Computed values

[PBEsol on HSE06 geometries] wurtzite GaN (space group P63mc), Mn on Ga's site next to interstitial Li, charge +1, spin 2, about C1 symmetry, nucleus: Ga with 4 N at 1.89 to 2.01 Å and 1 Li at 2.33 Å, 3.4 Å from the atom with the most spin: quadrupole coupling eQVzz/h of ⁶⁹Ga = -23.1 MHz, net spin on the atom (in its Voronoi cell) = 0.012 electrons